First-principles data

With r2SCAN+U, we obtain for monoclinic Ti4SrO8 (#12) an E(VB) − E(VB−1) in the spin channel of the valence-band maximum of 0.07 eV.
Calculations on rhombohedral V2EuBa2O8 (#166) with r²SCAN yield an E(VB) − E(VB−1) in the spin channel of the valence-band maximum of 0.00 eV.
Calculations on monoclinic Fe2Na2Cl7 (#4) with r2SCAN+U+rVV10 yield an E(VB) − E(VB−1) in the spin channel of the valence-band maximum of 0.00 eV and an energy spacing ΔE between the α- and β-spin valence-band tops of 0.86 eV.
Calculations on monoclinic Pu2CeK3S6 (#12) with r2SCAN+rVV10 yield an E(VB) − E(VB−1) in the spin channel of the valence-band maximum of 0.49 eV and an energy spacing ΔE between the α- and β-spin valence-band tops of 2.19 eV.
Calculations on monoclinic BePuO5H (#15) with r²SCAN yield an E(VB) − E(VB−1) in the spin channel of the valence-band maximum of 0.11 eV.
Calculations on orthorhombic FeAcO3 (#74) with r2SCAN+U yield an E(VB) − E(VB−1) in the spin channel of the valence-band maximum of 0.00 eV.
With r2SCAN+rVV10, we obtain for orthorhombic SnMnBaSe4 (#43) an E(VB) − E(VB−1) in the spin channel of the valence-band maximum of 0.00 eV.
Calculations on monoclinic OsGd2NaO6 (#14) with r²SCAN yield an E(VB) − E(VB−1) in the spin channel of the valence-band maximum of 0.00 eV.
Calculations on triclinic CoCaP2O7 (#2) with r2SCAN+U yield an E(VB) − E(VB−1) in the spin channel of the valence-band maximum of 0.06 eV.
Calculations on K2Mn3(HPO3)4 (R-3m) with r2SCAN+U yield an E(VB) − E(VB−1) in the spin channel of the valence-band maximum of 0.01 eV.
With r2SCAN+U, we obtain for orthorhombic Fe4CaO6 (#63) an E(VB) − E(VB−1) in the spin channel of the valence-band maximum of 0.00 eV.
With r2SCAN+U, we obtain for orthorhombic MnNa2Si2O6 (#58) an E(VB) − E(VB−1) in the spin channel of the valence-band maximum of 0.25 eV.
Calculations on Ba3CaOs2O9 (P-3m1) with r²SCAN yield an E(VB) − E(VB−1) in the spin channel of the valence-band maximum of 0.06 eV.
With r2SCAN+U, we obtain for tetragonal strontium chromite (#127) an E(VB) − E(VB−1) in the spin channel of the valence-band maximum of 0.00 eV.
Calculations on monoclinic GdKSiS4 (#4) with r2SCAN+rVV10 yield an E(VB) − E(VB−1) in the spin channel of the valence-band maximum of 0.03 eV.
With r2SCAN+U, we obtain for orthorhombic Sn2FeF11 (#72) an E(VB) − E(VB−1) in the spin channel of the valence-band maximum of 0.01 eV.
Calculations on triclinic C14H28MnN2O12S2 (#2) with r2SCAN+rVV10 yield an E(VB) − E(VB−1) in the spin channel of the valence-band maximum of 0.34 eV and an energy spacing ΔE between the α- and β-spin valence-band tops of 1.27 eV.
Calculations on triclinic NbCo3Ba4O12 (#1) with r2SCAN+U yield an E(VB) − E(VB−1) in the spin channel of the valence-band maximum of 0.05 eV.
Calculations on rhombohedral ZnFeTiP3O12 (#161) with r2SCAN+U yield an E(VB) − E(VB−1) in the spin channel of the valence-band maximum of 0.01 eV.
With r2SCAN+rVV10, we obtain for rhombohedral NpY3Li3Te8 (#166) an E(VB) − E(VB−1) in the spin channel of the valence-band maximum of 0.00 eV.
With r2SCAN+U, we obtain for rhombohedral Mn2Sr3O8 (#166) an E(VB) − E(VB−1) in the spin channel of the valence-band maximum of 0.01 eV.
With r2SCAN+U, we obtain for monoclinic VHfLi4O6 (#5) an E(VB) − E(VB−1) in the spin channel of the valence-band maximum of 1.46 eV.
Calculations on orthorhombic VMgO3 (#63) with r2SCAN+U yield an E(VB) − E(VB−1) in the spin channel of the valence-band maximum of 0.00 eV.
With r2SCAN+rVV10, we obtain for monoclinic RuPdBr6 (#12) an E(VB) − E(VB−1) in the spin channel of the valence-band maximum of 0.04 eV.